DFT results

## amorphous Ga-Zn oxide (Ga:Zn = 1:5), Zn atom (bonded to 4 O at 1.87 to 2.11 Å), defect-free, quenched sample 2
HSE06 on r2SCAN geometries results
remark: such values missed their lab check; a learned potential made the glass; the sign means little, as η is near 1
nuclear quadrupole coupling constant C_Q of ⁶⁷Zn: 23.4 MHz

## single Re atom on S-deficient freestanding monolayer 1H-MoS₂, two neighbouring S atoms removed from the top surface
RPBE on r2SCAN+rVV10 geometries results
remark: the same calculation in r2SCAN+rVV10 missed its lab check; a second code binds it more weakly
saddle-point energy for passing through, measured from the free-atom limit: -1.02 eV

## amorphous In-Ga-Zn oxide (In:Ga:Zn = 1:1:2), O atom (bonded to 2 Ga and 1 Zn; 2.49 Å from the defect) at an O vacancy holding one H (charge -1; as H on metal; the missing O was bonded to 2 Ga and 1 Zn; nearest metals In at 1.8 Å, Zn at 2.1 Å, Ga at 2.7 Å, In at 3.0 Å and Ga at 3.1 Å)
r²SCAN results
remark: not checked against measurements; a learned potential made the glass; it may ionize in a larger cell; metals trap two of the electrons, and in HSE06 such forms are almost never as stable as charge +1; without the cell's charged background, about 0.2 eV higher per unit of positive charge; with the core hole its sign may differ
ΔE_B(O 1s, initial state) with respect to the pristine-film O average: 0.20 eV
initial-state O 1s core-level shift (CLS) from the same atom's binding energy in the pristine structure: -0.11 eV

## Ir(CH₃C(O)CC(CH₃)O)(C₂H₄)₂ adsorbate on the Ir(211) slab
optB88-vdW//rev-vdW-DF2 results
remark: the same calculation in rev-vdW-DF2 missed its lab check
formation energy w.r.t. Ir(s) + CH₄(g) + H₂O(g) + H₂(g): 6.37 eV

## low-density a-InGaZnO₄ model with ρ = 4.75 g·cm⁻³, O atom (bonded to 1 In, 1 Ga and 1 Zn; 2.61 Å from the defect) at interstitial H (charge +1; as a hydroxyl; nearest metals Ga at 2.4 Å, In at 2.6 Å, Zn at 2.8 Å, Ga at 3.2 Å and Zn at 3.3 Å)
r²SCAN results
remark: not checked against measurements; a learned potential made the glass; without the cell's charged background, about 0.2 eV higher per unit of positive charge; with the core hole its sign may differ
ΔE_B(O 1s, initial state) with respect to the pristine-film O average: -0.32 eV
initial-state O 1s core-level shift (CLS) from the same atom's binding energy in the pristine structure: 0.29 eV

## substitutional F at the O site in a-InGaZnO with In:Ga:Zn = 3:2:1, O site, original bond lengths Ga–O 1.91 Å, In–O 2.17 and 2.21 Å, Zn–O 2.24 Å
r²SCAN results
remark: a learned potential made the glass; not checked against measurements; one site in one model; in a larger cell the conduction band may take its electrons
(+/-) transition level below the conduction band: -1.19 eV

## amorphous InGaZnO_x (In/Ga/Zn molar ratio 2/2/1), Zn atom (bonded to 4 O at 1.88 to 2.06 Å), pristine, quenched model 7
r²SCAN results
remark: such values missed their lab check; a learned potential made the glass
nuclear quadrupole coupling constant C_Q of ⁶⁷Zn: 23.6 MHz
asymmetry parameter of the nuclear quadrupole interaction: 0.84

## Cu_2/Cl:Si(100)-(2×1), each dimer atom singly Cl-capped, unreacted on the surface
r2SCAN+rVV10 results
remark: this method missed its lab check; an atom lies within the surface; rests on an intact structure that is metastable against reacting with the surface
energy of the heaped or upright form less the flat-lying form: 1.87 eV

## [Co(C₂H₇NO)₂(H₂O)₂]²⁺(aq), octahedral, quartet, ligand bound by 2 alcohol OH and 2 amine N, protonated at coordinated alcohol O ×2; ligand, in any protonation state: ethanolamine
ωB97M-V/SMD//B3LYP-D4 with no outer waters results
HOMO level: -9.677 eV
ε_LUMO (orbital may be diffuse): 0.581 eV
solvation energy from a continuum solvent model: -803.2 kJ mol⁻¹
electric dipole moment with respect to the center of mass: 0.90 D

## amorphous Si3N4 with 4.3 NH2 and 4.3 NH per nm², reaction N-H* + SiH(NMe2)3 → N-SiH(NMe2)2* + HNMe2 (SiH(NMe2)3 = tris(dimethylamino)silane), 1.16 nm² cell, gas at 10 Pa
transition-state theory on rev-vdW-DF2//r2SCAN+rVV10 results
remark: this method missed its lab check on sticking probabilities; its edge-sharing tetrahedra may be unusually reactive; one patch of a glass that a learned potential made; the adsorbed and transition states count from slightly different forms of the surface; the slab has a lower form
log10 of the site-normalised net rate (s⁻¹) at 150 °C, parallel reactions not considered: -8.6
log10 of the site-normalised net rate (s⁻¹) at 250 °C, parallel reactions not considered: -7.5
log10 of the site-normalised net rate (s⁻¹) at 350 °C, parallel reactions not considered: -6.7
log10 of the site-normalised net rate (s⁻¹) at 450 °C, parallel reactions not considered: -6.1

## SiCl₂/a-SiO₂ with 4.1 surface OH groups per nm², coverage 0.69 per nm², reacted: its Si on 1 O and 1 Si, inserted into a surface bond, and in the surface 1 Si-O bond opened
HSE06-D3//r2SCAN+rVV10 results
remark: the same calculation in r2SCAN+rVV10 missed its lab check; one small patch, and a learned potential made the glass; the surface is metastable, as it has a lower form; other products may be lower
reactive adsorption energy from the gas (negative if exothermic): -2.18 eV

## bare tungsten(110), MoCl5 adsorbed on a full inhibitor layer of C6H6 (bound by C6H6 → C6H5* + ½ H2; 2.7 per nm²), 1.48 nm² supercell
r2SCAN+rVV10 results
remark: it binds more strongly between the inhibitors; the adsorbed precursor is ionized, so this holds only at about one per cell
shortest distance from the molecule's Cl to an inhibitor's H: 2.58 Å
precursor Mo height above the top non-hydrogen atom of the undisturbed layer: 3.0 Å
total Bader charge of the adsorbed molecule: -0.83 e

## layer of (001)-oriented m-HfO₂ with an amorphous SiO₂ underlayer, Si atom (bonded to 4 O at 1.59 to 1.73 Å; 3.2 Å from the defect's centre; 0.9 Å into the amorphous SiO2 from the interface) at an O vacancy (charge +2; 3.5 Å into the amorphous SiO2 from the interface) in a stack
r2SCAN ΔSCF on HSE06 geometries results
remark: atoms' shifts narrowly missed their lab check; one small model of the interface; includes a wider rearrangement of the stack; atoms move off their sites; the frozen core made Si's shifts 12% too large in test molecules
Si 2p chemical shift relative to the same atom in the absence of the defect: 1.40 eV

## uncovered TiN(100) compared with amorphous SiO₂ having an OH density of 4.1 nm⁻², initial uptake of (1-ethyl-1,4-cyclohexadiene)(ethylbenzene)ruthenium after the inhibitor trimethoxy(propyl)silane (100 Pa; a layer with a one-molecule gap in each cell wherever it stays), precursor partial pressure 10 Pa
transition-state theory on r2SCAN+rVV10 (no better than guessing on published processes) results
remark: this method missed its lab check on sticking probabilities; first steps on ideal surfaces, not a film's selectivity; one patch of a glass that a learned potential made; the limits are for a further step that takes 1 s or no time; the reference surface relaxed to a lower form; the slab has a lower form; this approach missed its lab check on selectivity; uptake on SiO2 is rough; uptake on TiN(100) may be too low
lower limit of log10 of the uptake rate on TiN(100) over that on SiO₂ at 150 °C: -5.4
lower limit of log10 of the uptake rate on TiN(100) over that on SiO₂ at 250 °C: -6.6
lower limit of log10 of the uptake rate on TiN(100) over that on SiO₂ at 350 °C: -5.7
upper end of the estimated range of log10 of the TiN(100)-to-SiO₂ uptake rate ratio at 150 °C: -1.0
upper end of the estimated range of log10 of the TiN(100)-to-SiO₂ uptake rate ratio at 250 °C: 0.6
upper end of the estimated range of log10 of the TiN(100)-to-SiO₂ uptake rate ratio at 350 °C: 1.9

## process InH₃(g) + e⁻ → InH₂(g) + H⁺(g) + 2e⁻
PBE0-D3(BJ)//ωB97X-D3(BJ) results
remark: not checked against measurements
E_th (thermochemical, 0 K): 16.55 eV

## amorphous InGaZnO_x (In/Ga/Zn molar ratio 1/3/2), O atom (bonded to 1 In, 1 Ga and 1 Zn; 3.02 Å from the defect) at an O vacancy (charge 0; the missing O was bonded to 1 In, 1 Ga and 2 Zn; nearest metals Ga at 1.4 Å, Zn at 1.4 Å, In at 2.5 Å, Zn at 2.7 Å and Zn at 3.4 Å)
r²SCAN results
remark: such values missed their lab check; a learned potential made the glass
C_Q(¹⁷O): 4.98 MHz
asymmetry parameter of the nuclear quadrupole interaction: 0.16

## (CH₃)₃CNH₂ adsorbed on the Ni (111) facet
RPBE//rev-vdW-DF2 results
remark: the same calculation in rev-vdW-DF2 missed its lab check
adsorption energy E_ads (negative = bound): -0.20 eV
E_form (ref. CH₄(g), NH₃(g), H₂(g)): 3.12 eV

## initially adsorbate-free monoclinic ZrO₂(1̄11) after uptake of 3.0 HCl per nm², removal of one surface atom as ZrCl4(g), 1.33 nm² surface cell
HSE06//r2SCAN+rVV10 results
remark: not checked against measurements; an upper bound
lowest-energy removal cost among the sites examined, any ligands taken off the surface: 4.43 eV

## the reaction CH2C(C)C(C)CH2* → 2 CH2CC* on Ru(10-15)
optB88-vdW//rev-vdW-DF2 results
remark: the same calculation in rev-vdW-DF2 missed its lab check
activation energy from the adsorbed reactant: 0.87 eV

## free-standing monolayer antimonene (buckled honeycomb)
HSE results
remark: such values missed their lab check
energy of the top of the valence band, referenced to the vacuum level: -5.24 eV

## monoclinic arsenic(III) selenide, bromine on the selenium site, Wyckoff site 4e with 2 As neighbors at an average distance of 2.43 Å, under the growth conditions most favorable to the defect, Δμ_Br = -1.08 eV and Δμ_Se = -0.23 eV relative to the elemental phases
r2SCAN+rVV10 with HSE06 band edges results
remark: not checked against measurements
formation energy in the +1 charge state with the Fermi level at the valence band maximum: 0.34 eV
formation energy in the 0 charge state with the Fermi level at the valence band maximum: 1.34 eV
formation energy in the -1 charge state with the Fermi level at the valence band maximum: 2.65 eV
formation energy with the Fermi level at midgap: 1.34 eV

## substrate-free HfO₂ film with a thickness of 8 cation layers, cut parallel to the (101) plane of the polar Pca21 crystal, c-axis polarization, per 36 Å² cell: 1 extra F⁻ on the positive side, 1 F in place of O on the negative side
r2SCAN+rVV10 results
remark: not checked against measurements
specific surface energy (mean of both faces, relative to the crystal and free HF and H2O at 0 K): 1.38 J/m^2
energy above the monoclinic bulk (space group P21/c), with HF and H₂O referenced to the free molecules at 0 K: 435.3 meV per cation
energy of the parent bulk crystal relative to the bulk monoclinic (P21/c) phase: 44.8 meV per cation
energy of reaction of HF with the clean slab to give surface charges and H₂O, per charge pair (negative if downhill): -4.518 eV
E_vac(P+ face) − E_vac(P− face): -0.61 eV
Δ(E_vac − E_VBM) relative to the bare film (bulk VBM, mean of the two faces): 0.60 eV

## one zinc atom on an unsupported 1T-ZrS₂ monolayer with two sulfur vacancies, one on each side, at the closest possible distance
RPBE on r2SCAN+rVV10 geometries results
remark: the same calculation in r2SCAN+rVV10 missed its lab check; the empty opening is metastable
depth of the deepest binding site below the free-atom energy (positive if bound): 0.37 eV
saddle-point energy for passing through, measured from the free-atom limit: 0.59 eV
energy at the global minimum site vs. adatom on the pristine sheet: -0.76 eV
energy at the top of the pass-through path measured from the adatom state on the pristine monolayer: 0.20 eV

## bare Cu(111), reaction Ru(EtCp)2 → C14H17Ru* + H* (by C-H scission; Ru(EtCp)2 = bis(ethylcyclopentadienyl)ruthenium) at a full inhibitor layer of trichloro(propyl)silane (bound by Si(nPr)Cl3 → SiC3H7Cl2* + Cl*; 2.0 per nm²), 1.48 nm² cell, gas at 10 Pa
transition-state theory on optB88-vdW//r2SCAN+rVV10 results
remark: not checked against measurements; an unconfirmed saddle; the inhibitors move aside, over an unknown barrier; with estimated vibrations
activation energy of the reaction from the adsorbed state, from the local Arrhenius slope at 250 °C: 1.26 eV
log10 of the first-order rate constant for reaction of the adsorbed species, in s⁻¹, at 250 °C: 1.7
lg(k_rev/s⁻¹), T = 250 °C: 12.1
log10 of the fraction of impinging molecules that react at 250 °C: -7.1